clean Ge(100)-p(2×2) surface with asymmetric dimers, surface Ge atom (bonded to 3 Ge, and to In of the adsorbate; 0.2 Å below the adsorbate-free surface's top heavy atom; one of 2 alike) beside the adsorbed product of the step InMe3 → InMe2* + Me*, θ = 0.78 nm⁻² by PBEsol ΔSCF on r2SCAN+rVV10 geometries (remark: its lab check passed, but had no case like this; a 3p hole stands in for the 3d one; the product may have lower forms) → core-level Ge 3d5/2 binding energy (from the vacuum level of the adsorbate-free surface, calibrated to one measured line) 33.37 eV, core-level Ge 3d5/2 binding-energy shift (relative to the substrate's own line) -0.45 eV